First-principles data

Within PBEsol, La1 Ru1 Si2 in #11 is found to have a calculated energy gap of 0.00 eV.